Simulation summary

amorphous InGaZnO4, Zn atom (neighbours O at 1.91, 1.97, 1.98 and 2.02 Å; nearest metal Zn at 2.98 Å; 3.57 Å from the defect) at an O vacancy holding one H (charge 0; as H on metal; the missing O was bonded to 2 Ga and 2 Zn; nearest metals Zn at 1.7 Å, Zn at 2.0 Å, Ga at 2.2 Å, Ga at 2.4 Å and Zn at 3.4 Å) by r²SCAN (remark: not checked against measurements; a learned potential made the glass; the isotropic part lacks core polarization; this form is never the stable one in HSE06) -> isotropic HFCC of ⁶⁷Zn 13.3 MHz, smallest-magnitude principal value of the ⁶⁷Zn hyperfine tensor 11.9 MHz, principal value of A(⁶⁷Zn) with the second-largest magnitude 12.6 MHz, largest-magnitude principal value of the ⁶⁷Zn hyperfine tensor 15.5 MHz